r2SCAN+rVV10 predicts that a single Al adatom on Ag(111) under 1.5% of biaxial compression (remark: not checked against measurements) has an E_d (hopping, easiest direction) of 0.062 eV. HSE06 predicts that Cl on O's site next to Y on Zr's site in monoclinic ZrO2 [P21/c] (charge -1, spin 1/2, on the O site with 3 Zr at a mean 2.09 Å, about C1 symmetry, nucleus: Y with 6 O at 2.16 to 2.35 Å and 1 Cl at 2.67 Å, part of the defect, 3.65 Å from the atom with the most spin) (remark: hardly checked against measurements for such a metal; the isotropic part lacks core polarization) has an isotropic hyperfine constant a of yttrium-89 of 0.33 MHz and an Y-89 axial HFCC b (A∥ = a_iso + 2b) of 0.06 MHz.